First-principles data

compound	functional	d(O–Si) in the adsorbate [Å]	d(Si–H) in the adsorbate [Å]
SiHOC(CH₃)(CHC(CH₃)(O)) adsorbate on Mo(111)	rev-vdW-DF2	1.87	1.67